| formula | theory | remark | result |
|---|---|---|---|
| amorphous In70Ge25Sn5 oxide | r²SCAN | a learned potential made the glass | ε_s 13.805 |
| amorphous Zn40Si36B24 oxide | r²SCAN | a learned potential made the glass | ε_s 6.333 |
| a-ZnO-In₂O₃-MgO-Ga₂O₃ (17.6 mol% In₂O₃, 9.7 mol% MgO and 3.6 mol% Ga₂O₃, balance ZnO) | r²SCAN | a learned potential made the glass | ε_s 12.907 |
| a-Te₅₂Si₂₅Ge₂₃ | r²SCAN | a learned potential made the glass | ε_s 17.472 |
| a-ZrO₂-WO₃ (29 mol% WO₃, balance ZrO₂) | r²SCAN | a learned potential made the glass | ε_s 18.744 |
| a-HfO₂-Nb₂O₅-La₂O₃-Y₂O₃ (14.1 mol% Nb₂O₅, 10.3 mol% La₂O₃ and 3.8 mol% Y₂O₃, balance HfO₂) | r²SCAN | a learned potential made the glass | ε_s 19.475 |
| amorphous Si88Al12 oxynitride with 85% N | r²SCAN | a learned potential made the glass | ε_s 8.325 |
| amorphous Hf59Si18Al15Ti8 oxide | r²SCAN | a learned potential made the glass | ε_s 14.416 |
| amorphous Al64B20Ti16 oxide | r²SCAN | a learned potential made the glass | ε_s 9.217 |
| a-Se₅₇As₃₆In₇ | r²SCAN | a learned potential made the glass | ε_s 12.655 |
| amorphous K₂O-doped SiO₂ (17.6 mol% K₂O) | r²SCAN | a learned potential made the glass | ε_s 5.578 |
| a-ZrO₂-HfO₂-Al₂O₃ (40.4 mol% HfO₂ and 9.3 mol% Al₂O₃, balance ZrO₂) | r²SCAN | a learned potential made the glass | ε_s 19.633 |
| a-Te₄₀S₃₇Ge₁₈As₅ | r2SCAN+rVV10 | a learned potential made the glass; the alloy has partly unmixed | ε(0) 16.3 |
| a-Sn₀.₆₁In₀.₃₉O₁.₈₀₅ | r²SCAN | a learned potential made the glass | ε_s 17.022 |
| a-Ta₂O₅-SrO-HfO₂ (33.3 mol% SrO and 7.9 mol% HfO₂, balance Ta₂O₅) | r²SCAN | a learned potential made the glass | ε_s 17.562 |
| a-SnO₂-In₂O₃-ZnO-WO₃ (19.9 mol% ZnO, 17 mol% In₂O₃ and 11.7 mol% WO₃, balance SnO₂) | r²SCAN | a learned potential made the glass | ε_s 15.869 |
| a-Se₆₅Ge₃₀As₅ | r²SCAN | a learned potential made the glass | ε_s 9.106 |
| amorphous In61Ga24Sn15 oxide | r²SCAN | a learned potential made the glass | ε_s 14.101 |
| a-SnO₂-Ga₂O₃-GeO₂ (19.8 mol% Ga₂O₃ and 10.8 mol% GeO₂, balance SnO₂) | r²SCAN | a learned potential made the glass | ε_s 13.200 |
| a-SnO₂-ZnO-WO₃ (27 mol% ZnO and 15 mol% WO₃, balance SnO₂) | r²SCAN | a learned potential made the glass | ε_s 15.521 |
| amorphous B66H34 at 1.306 g/cm³ | r²SCAN | a learned potential made the glass | ε_s 6.635 |
| amorphous Si81Al12B7 oxide | r²SCAN | a learned potential made the glass | ε_s 3.786 |
| amorphous Si26Ge25Te25Se24 | r²SCAN | a learned potential made the glass | ε_s 13.645 |
| a-SiO₂-Al₂O₃-TiO₂-B₂O₃ (24.1 mol% TiO₂, 15.1 mol% Al₂O₃ and 5.4 mol% B₂O₃, balance SiO₂) | r²SCAN | a learned potential made the glass | ε_s 6.203 |